Calculated properties

1. Cd2Sb2O7 (space group No. 74): r²SCAN+rVV10 magnetic moment 0.00 Bohr magnetons per atom
2. NaCaPtSn (space group No. 216): r²SCAN computed band-gap energy 0.00 eV
3. WS2, doped with 10^18.7 cm⁻³ Ta, grown at 700 °C with anion share 0.1: HSE06 with charged-cell correction acceptor level EA 0.189 eV
4. (001)-oriented Zr2CuSb3 surface (space group No. 115): r²SCAN specific surface energy 0.68 J/m2